Calculated properties

methylated a-SiO2 slab modeling SiOCH, bearing 2.8 Si-CH3 groups and 1.4 OH groups per nm², HfCl4 adsorbed on a full inhibitor layer of acetic acid (bound by AcOH + OH* → C2H3O2* + H2O; 0.7 per nm²), 1.45 nm² supercell / HSE06-D3(BJ)//r2SCAN+rVV10 (remark: not checked against measurements; one patch of a glass that a learned potential made; the slab may have a lower form) / adsorption energy of the intact molecule, negative when bound: -1.15 eV